Calculated properties

GGA-PBE gives ordered Ga0.5Al0.5Sb (R3m) a calculated energy gap of 0.15 eV.
r²SCAN gives BaTiO3 (Amm2) ((100)-plane biaxial strain: +1%) a calculated energy gap of 2.78 eV. As measured, unstrained BaTiO3 (P4mm) has a band gap of 3.1 eV (bulk).